Calculated properties

Compound; Symmetry; System; Functional; Remark; Result
zinc-blende GeSi; F-43m; Pd on Ge's site, with the pure elements as reservoirs; r2SCAN with HSE06 band edges; not checked against measurements; "formation energy with the Fermi level at midgap 0.99 eV; stable charge state q at midgap E_F 0.00 e"
free-standing TiO2(110) (α-PbO2-type parent phase, Pbcn, No. 60, thickness of 6 cation layers); -; indexed on a 4.5 × 5.5 × 4.9 Å cell, bare; one-shot HSE06 on r2SCAN+rVV10 orbitals and geometries; "this method missed its lab check; the k-mesh can miss a band edge"; bulk-referenced ionization potential (average of the two surfaces) 8.18 eV
dehydrated amorphous SiO2 with strained, exposed Si sites and 1.4 free OH/nm²; -; "N atom (in H6NSi2; bonded to 2 Si, and to Si of the surface) of reacted trisilylamine (split into H6NSi2 (on Si) and SiH3 (on O)), coverage 0.69 per nm²"; HSE06 ΔSCF on r2SCAN+rVV10 geometries; "not checked against measurements; one small patch, and a learned potential made the glass; the surface is metastable, as it has a lower form; other products may be lower"; ΔE_B(N 1s) relative to N bound to 3 Si in SiH3(NSi2H6)(g) -0.24 eV
the first transition state in the aqueous oxidation of the Si-Si bond of Si(OH)3-SiH2BH3⁻ (a cluster model of boron-doped silicon) by H2O2; -; "3 further explicit waters, etchant at 1 mol/L, multistep oxidation; at this point: Si-O forms and 2 H transfers"; ωB97M-V/SMD//B3LYP-D4; -; "Wiberg index of the scissile Si–Si bond to the leaving group 0.87; partial charge on the central Si from IAO population analysis 1.48 e; q_IAO(leaving Si) 0.21 e; Si-O Wiberg bond order (forming bond) 0.42"
ZnSe; -; defect pair of the H interstitial and the H interstitial (H(i)–H(i)), in its lowest form at each charge; DD-r2SCAN; "the pair may not be bound; not checked against measurements"; "lowest principal elastic dipole moment at charge +2 and E_F = E_v (positive sign: defect expands the lattice) 11.5 eV; intermediate principal value of the force dipole tensor (elastic dipole, positive for dilation of the crystal) in the +2 charge state, E_F at the valence band top 13.1 eV; P_1 in the +2 charge state for E_F = E_v (elastic dipole principal values ordered P_1 ≥ P_2 ≥ P_3, positive for dilatation of the crystal) 15.9 eV"
the gas-phase dissociation SiMe(NC4H8) → SiMe + NC4H8; -; ligand: pyrrolidino; r2SCAN-D4//ωB97X-D3(BJ); not checked against measurements; D_0 3.74 eV
loss of one H atom from adsorbed CH2CHCC to the Al/Ir-terminated IrAl(110) surface, leaving CHCHCC* and H*; -; -; optB88-vdW//rev-vdW-DF2; the same calculation in rev-vdW-DF2 missed its lab check; transition-state energy relative to the adsorbed reactant 0.47 eV
HCN(a) → CH(a) + N(a) on the Ru(0001) surface with a preadsorbed nitrogen density of 5.9 atoms/nm²; -; 1.02 nm² cell; harmonic transition-state theory on rev-vdW-DF2; "this method missed its lab check on clean surfaces' barriers; the barrier may be too high, as the path starts above the reactants' lowest state"; "log10 of the rate constant of the forward reaction in s⁻¹ at 200 °C 0.6; log10 of the rate constant of the forward reaction in s⁻¹ at 300 °C 2.7; log10 of the rate constant of the forward reaction in s⁻¹ at 400 °C 4.2; lg(k_rev/s⁻¹) at 300 °C, site-normalised, unit coverages 0.2"
loss of one H atom from adsorbed CH3CHC(O)CHCHCCH to the Mo(110) surface, leaving CH2CHC(O)CHCHCCH* and H*; -; -; harmonic transition-state theory on r2SCAN+rVV10//rev-vdW-DF2; the same calculation in rev-vdW-DF2 missed its lab check on barriers; "log10 of the rate constant of the forward reaction in s⁻¹ at 200 °C 9.1; log10 of the rate constant of the forward reaction in s⁻¹ at 300 °C 9.7; log10 of the rate constant of the forward reaction in s⁻¹ at 400 °C 10.1; lg(k_rev/s⁻¹) at 300 °C, site-normalised, unit coverages 3.0"
bare Cu(111); -; "surface Cu atom (bonded to 9 Cu, and to F of the adsorbate; 0.1 Å above the adsorbate-free surface's top heavy atom; one of 2 alike) beside intact adsorbed HfF4, coverage 1.14 per nm²"; r2SCAN on r2SCAN+rVV10 geometries; -; "Q_Bader of Cu (ground state) 0.17 e; Bader charge on core-ionised Cu, counting the hole's positive charge 0.67 e"
Sc3As2; Pnma; r2SCAN structure, axes b < a < c; LAK + Boltzmann transport with a constant mean free path; "the same calculation in r2SCAN missed its lab check; the mean Hall coefficient's sign depends on the scattering that is assumed; so anisotropic that a polycrystal's value can lie far from the mean"; "low-field Hall coefficient R_0 for H ∥ a at T = 295 K -3.06 ×10⁻¹⁰ m³/C; ordinary low-field Hall coefficient R_H for B ∥ b at 295 K (negative for electrons) 5.94 ×10⁻¹⁰ m³/C; R_H (ordinary, B → 0, B ∥ c, T = 295 K, negative if electron-like) -4.62 ×10⁻¹⁰ m³/C; directionally averaged low-field Hall coefficient R_0 at T = 295 K -0.578 ×10⁻¹⁰ m³/C"
non-crystalline Ta2O5 with 4.7 surface OH groups per square nanometer; -; reaction HfCp(OMe)3 → Hf(C5H5)(OMe)2* + OMe* (HfCp(OMe)3 = (cyclopentadienyl)trimethoxohafnium), 1.27 nm² cell; r2SCAN+rVV10; "crowded by its periodic images; one patch of a glass that a learned potential made; the saddle may be that of another motion; the slab has a lower form"; "d_TS(Hf–O) of the bond formed in the reaction 2.08 angstrom; d_TS(O–Ta) of the bond formed in the reaction 1.89 angstrom; d_TS(Hf–O) of the bond cleaved in the reaction 3.43 angstrom; TS imaginary frequency (lower bound) 23 cm^-1"